Calculated properties

bare Al(111) substrate, ordered monolayer of the carboxylic acid C7H5F9O2 (R-COOH → RCOO* + ½ H2, R = 1H,1H,2H,2H-perfluorohexyl), 3.63 molecules per nm², 1 per cell by rev-vdW-DF2 (remark: this kind of calculation missed its lab check; such tilts were far too large) => tilt of the tails from the surface normal 39 degrees